Relaxed structures from a DFT study of the etch step *Ga + *AsH + HF(g) + H2O(g) → *Ga-F + *AsH-H + H2O(g) (HF splitting its H-F bond over Ga and AsH, with H2O as the proton's relay) on GaAs(100)-(2×2), ending in As dimers with one H each

They can include metastable forms and reference structures, such as a clean host or a free molecule. Learned potentials proposed many of the starting structures, and made any amorphous part.

A slab (As40FGa32H11O), relaxed in r2SCAN+rVV10 with the first 36 atoms held:
85
Lattice="11.2952 0 0 0 11.2952 0 0 0 27.5" pbc="T T F"
H 3.93 3.989 6
H 10.189 4.482 6
H 9.578 9.637 6
H 4.541 10.13 6
As 6.582 0.918 7.049
As 1.889 1.906 7.049
As 0.935 6.565 7.049
As 7.537 7.554 7.049
As 3.645 3.647 7.444
As 10.473 4.824 7.444
As 9.293 9.295 7.444
As 4.826 10.472 7.444
Ga 2.819 0.202 8.573
Ga 5.653 2.621 8.573
Ga 0.199 2.83 8.589
Ga 2.625 5.642 8.589
Ga 8.466 5.85 8.573
Ga 0.005 8.269 8.573
Ga 5.847 8.477 8.589
Ga 8.273 11.289 8.589
As 9.883 1.412 9.899
As 7.059 4.236 9.864
As 4.236 7.059 9.899
As 1.412 9.883 9.864
As 4.236 1.412 10.125
As 9.883 7.059 10.125
As 1.412 4.236 10.158
As 7.059 9.883 10.158
Ga 0 0 11.433
Ga 5.648 0 11.433
Ga 2.824 2.824 11.433
Ga 8.471 2.824 11.433
Ga 0 5.648 11.433
Ga 5.648 5.648 11.433
Ga 2.824 8.471 11.433
Ga 8.471 8.471 11.433
As 1.453 1.363 12.849
As 4.288 4.195 12.838
As 9.828 4.283 12.842
As 9.934 9.837 12.838
As 4.187 9.924 12.839
As 7.02 1.462 12.852
As 7.102 7.009 12.855
As 1.369 7.109 12.853
Ga 11.277 2.825 14.108
Ga 2.846 5.651 14.113
Ga 5.628 8.467 14.117
Ga 8.492 11.294 14.111
Ga 5.663 2.863 14.395
Ga 8.473 5.631 14.413
Ga 11.282 8.481 14.402
Ga 2.817 11.266 14.393
As 1.406 4.244 15.442
As 7.067 9.877 15.448
As 9.894 1.405 15.466
As 4.234 7.059 15.482
As 4.24 1.422 15.839
As 7.065 4.246 15.916
As 9.879 7.058 15.897
As 1.401 9.872 15.888
Ga 2.591 2.847 17.042
Ga 5.857 11.26 17.04
Ga 11.272 0.229 17.086
Ga 8.538 2.598 17.081
Ga 0.229 5.597 17.097
Ga 5.63 5.915 17.112
Ga 2.837 8.233 17.09
Ga 8.218 8.502 17.103
As 10.536 3.592 18.244
As 3.636 4.824 18.206
As 4.785 9.33 18.202
As 9.283 10.487 18.235
As 7.529 0.921 18.577
As 0.98 1.864 18.607
As 1.899 6.559 18.634
As 6.527 7.612 18.655
F 8.551 5.633 18.883
H 8.011 5.017 19.403
H 4.448 9.707 19.626
H 10.252 3.892 19.694
H 3.925 4.453 19.651
H 9.59 10.168 19.68
H 7.262 3.081 19.966
H 6.211 4.205 20.148
O 7.156 4.021 20.193

A slab (As40FGa32H9), relaxed in r2SCAN+rVV10 with the first 36 atoms held:
82
Lattice="11.2952 0 0 0 11.2952 0 0 0 27.5" pbc="T T F"
H 3.93 3.989 6
H 10.189 4.482 6
H 9.578 9.637 6
H 4.541 10.13 6
As 6.582 0.918 7.049
As 1.889 1.906 7.049
As 0.935 6.565 7.049
As 7.537 7.554 7.049
As 3.645 3.647 7.444
As 10.473 4.824 7.444
As 9.293 9.295 7.444
As 4.826 10.472 7.444
Ga 2.819 0.202 8.573
Ga 5.653 2.621 8.573
Ga 0.199 2.83 8.589
Ga 2.625 5.642 8.589
Ga 8.466 5.85 8.573
Ga 0.005 8.269 8.573
Ga 5.847 8.477 8.589
Ga 8.273 11.289 8.589
As 9.883 1.412 9.899
As 7.059 4.236 9.864
As 4.236 7.059 9.899
As 1.412 9.883 9.864
As 4.236 1.412 10.125
As 9.883 7.059 10.125
As 1.412 4.236 10.158
As 7.059 9.883 10.158
Ga 0 0 11.433
Ga 5.648 0 11.433
Ga 2.824 2.824 11.433
Ga 8.471 2.824 11.433
Ga 0 5.648 11.433
Ga 5.648 5.648 11.433
Ga 2.824 8.471 11.433
Ga 8.471 8.471 11.433
As 7.039 1.441 12.843
As 4.292 4.188 12.846
As 9.849 4.271 12.845
As 1.355 7.125 12.837
As 9.932 9.843 12.834
As 4.195 9.907 12.845
As 1.444 1.395 12.856
As 7.07 7.018 12.859
Ga 2.831 5.667 14.078
Ga 8.504 11.287 14.134
Ga 0.011 2.862 14.178
Ga 5.585 8.434 14.181
Ga 5.683 2.818 14.378
Ga 8.458 5.622 14.36
Ga 11.284 8.509 14.398
Ga 2.825 11.286 14.352
As 9.909 1.411 15.493
As 1.439 4.337 15.51
As 4.129 7.033 15.548
As 7.065 9.853 15.457
As 4.292 1.363 15.827
As 9.844 7.047 15.817
As 1.423 9.931 15.842
As 7.105 4.184 15.871
Ga 2.764 2.93 16.967
Ga 5.534 5.712 17.004
Ga 0.037 0.267 17.097
Ga 8.545 2.561 17.128
Ga 0.184 5.704 17.127
Ga 2.753 8.296 17.145
Ga 8.2 8.429 17.076
Ga 5.911 11.214 17.096
F 4.153 4.297 17.548
As 10.552 3.655 18.242
As 4.819 9.226 18.236
As 9.326 10.43 18.219
As 7.583 0.871 18.644
As 1.082 1.996 18.585
As 6.481 7.406 18.595
As 1.164 7.293 18.678
H 2.1 4.574 19.636
H 10.255 3.967 19.691
H 4.536 9.56 19.683
H 9.644 10.093 19.658
As 2.769 5.909 19.93
H 1.969 6.059 21.217

A slab (As40FGa32H9), relaxed in r2SCAN+rVV10 with the first 36 atoms held:
82
Lattice="11.2952 0 0 0 11.2952 0 0 0 27.5" pbc="T T F"
H 3.93 3.989 6
H 10.189 4.482 6
H 9.578 9.637 6
H 4.541 10.13 6
As 6.582 0.918 7.049
As 1.889 1.906 7.049
As 0.935 6.565 7.049
As 7.537 7.554 7.049
As 3.645 3.647 7.444
As 10.473 4.824 7.444
As 9.293 9.295 7.444
As 4.826 10.472 7.444
Ga 2.819 0.202 8.573
Ga 5.653 2.621 8.573
Ga 0.199 2.83 8.589
Ga 2.625 5.642 8.589
Ga 8.466 5.85 8.573
Ga 0.005 8.269 8.573
Ga 5.847 8.477 8.589
Ga 8.273 11.289 8.589
As 9.883 1.412 9.899
As 7.059 4.236 9.864
As 4.236 7.059 9.899
As 1.412 9.883 9.864
As 4.236 1.412 10.125
As 9.883 7.059 10.125
As 1.412 4.236 10.158
As 7.059 9.883 10.158
Ga 0 0 11.433
Ga 5.648 0 11.433
Ga 2.824 2.824 11.433
Ga 8.471 2.824 11.433
Ga 0 5.648 11.433
Ga 5.648 5.648 11.433
Ga 2.824 8.471 11.433
Ga 8.471 8.471 11.433
As 7.039 1.44 12.843
As 4.293 4.188 12.846
As 9.851 4.27 12.844
As 1.355 7.125 12.837
As 9.933 9.842 12.834
As 4.195 9.906 12.845
As 1.444 1.397 12.857
As 7.066 7.019 12.86
Ga 2.83 5.666 14.078
Ga 8.505 11.287 14.132
Ga 0.013 2.864 14.182
Ga 5.581 8.433 14.186
Ga 5.683 2.816 14.377
Ga 8.457 5.621 14.353
Ga 11.285 8.509 14.399
Ga 2.825 11.286 14.351
As 9.912 1.408 15.493
As 1.444 4.34 15.516
As 7.064 9.853 15.456
As 4.124 7.028 15.556
As 4.291 1.362 15.826
As 9.841 7.046 15.809
As 1.427 9.931 15.844
As 7.111 4.181 15.863
Ga 2.771 2.933 16.973
Ga 5.539 5.702 16.996
Ga 0.041 0.268 17.099
Ga 8.548 2.56 17.125
Ga 0.186 5.714 17.127
Ga 8.207 8.433 17.07
Ga 5.912 11.218 17.093
Ga 2.753 8.294 17.159
F 4.187 4.271 17.541
As 10.554 3.659 18.238
As 4.823 9.223 18.239
As 9.329 10.432 18.219
As 7.584 0.871 18.643
As 1.083 1.998 18.587
As 6.491 7.404 18.586
As 1.103 7.352 18.667
H 3.805 6.135 19.408
H 2.214 4.652 19.54
H 10.25 3.965 19.687
H 4.546 9.554 19.688
H 9.642 10.092 19.658
As 2.505 6 20.187
